| compound | symmetry | case | lab value | functional | remark | result |
|---|---|---|---|---|---|---|
| Ni$_3$Si$_4$ | R-3m | (10-11) surface, no spin | - | r2SCAN meta-GGA | - | surface energy 1.56 J/m2 |
| ThONH | P2$_1$/m | - | - | r2SCAN meta-GGA | - | energy of formation -2.20 eV/atom |
| hexagonal Co$_2$Ge | - | - | - | r2SCAN meta-GGA | - | largest atomic moment 1.57 μB; magnetisation 0.00 T; size of the spin polarisation at Fermi level 0.00 %; lead of parallel spins over the best other order -40 meV per magnetic atom |
| Fe$_5$Ge$_2$B | I4/mcm | - | - | r2SCAN meta-GGA | - | density 7.96 g/cm³; energy above competing phases 115 meV/atom; cohesive energy 4.67 eV/atom; states at Fermi level 0.65 per eV per atom |
| Ta$_2$Al$_4$C$_5$ | R-3m | - | - | r2SCAN meta-GGA | - | density 7.15 g/cm³; energy above competing phases 43 meV/atom; cohesive energy 6.55 eV/atom; states at Fermi level 0.13 per eV per atom |
| β-Mo$_2$N | - | (100) surface | - | r2SCAN+rVV10 | - | surface energy 2.37 J/m2 |
| rosiaite-type SrSb$_2$O$_6$ | - | - | - | r2SCAN meta-GGA | - | depth of the self-trapped hole's level 2.09 eV; hole self-trapping energy 0.81 eV |
| wurtzite-kesterite Cu$_2$ZnSiS$_4$ | - | - | - | a fit to the RPA's screening (on r2SCAN's bands) | - | inverse range of the screening 1.31 Å⁻¹ |
| ThHf$_7$O$_{16}$ | Fm-3m | - | - | r2SCAN0 | - | net moment 0.00 μB/atom |
| V$_4$GaAlN$_2$ | P-6m2 | (10-10) surface | - | r2SCAN meta-GGA | - | surface energy 1.73 J/m2 |
| Cu$_2$Al$_2$SeS$_3$ | C2 | - | - | HISS | - | calculated band gap by HISS 3.41 eV; calculated excess of the least direct gap over the band gap by HISS 0.00 eV |
| ZrSn(BO$_3$)$_2$ | R-3 | - | - | r2SCAN+rVV10 | - | density 4.53 g/cm³; energy above competing phases 100 meV/atom; cohesive energy 6.57 eV/atom |
| Cs$_4$TlBr$_6$ | P4/mnc | - | - | r2SCAN+rVV10 | - | volume 39.2 Å³/atom |
| Ag$_2$Ga$_2$TeS$_3$ | C2 | - | - | r2SCAN meta-GGA | - | energy of formation -0.53 eV/atom |
| CaCu7P8N16 | I-4 | - | - | B3LYP | - | calculated band gap 0.00 eV |
| Sb$_3$SeS$_3$ | P-1 | - | - | r2SCAN+D4 | - | bulk modulus 14 GPa |
| Hg$_7$In$_{32}$WSe$_{24}$ | P1 | - | - | r2SCAN+rVV10 | - | density 6.59 g/cm³; energy above competing phases 140 meV/atom; cohesive energy 2.91 eV/atom; states at Fermi level 0.11 per eV per atom |
| MgHgZn$_2$Se$_4$ | I-42m | (001) surface | - | r2SCAN+rVV10 | - | surface energy 0.63 J/m2 |
| Nb2C | Pnma | - | Nb2C (Co2N type): formation enthalpy -44.5 kcal/mol, or -0.643 eV/atom (298 K) | DFT-LDA | - | energy of formation -0.55 eV/atom |
| Mg$_2$CdZnS$_4$ | Pmn2$_1$ | - | - | r2SCAN+rVV10 | - | density 3.31 g/cm³; energy above competing phases 32 meV/atom; cohesive energy 3.63 eV/atom |
| Ca$_3$Ni$_4$Ga$_4$ | I-43m | - | - | r2SCAN meta-GGA | - | calculated band gap 0.00 eV |
| MgSnSb2 | I-42d | - | - | r2SCAN meta-GGA | - | density 4.61 g/cm³; energy above competing phases 6 meV/atom; cohesive energy 2.73 eV/atom |
| Nd$_2$W$_3$O$_{12}$ | C2/c | - | - | derived from HSE06, and from the study of self-trapping (r2SCAN, with the carrier's self-interaction removed), with any spin-orbit correction | 4f levels left out | calculated band gap, with any spin-orbit shift, less the depth of the self-trapped hole's level 2.64 eV |
| Cu3VSe4 | P-43m | neutral Cu vacancy | - | r2SCAN with the RPA's correction | - | energy of a vacancy of Cu with the RPA's correction 1.36 eV |